Simulation summary

When a surface Ru atom (bonded to H and 9 Ru; level with the adsorbate-free surface's top heavy atom; one of 2 alike) beside intact adsorbed SiMe3(NHSiMe3) on bare Ru(0001) (coverage 0.99 per nm²) is calculated with r²SCAN+rVV10 (remark: at best metastable, as a reacted form is lower), the bond length d(Ru-H) is 2.03 Å, the shortest Ru–Ru bond length is 2.60 Å and the d_max(Ru–Ru) is 2.73 Å.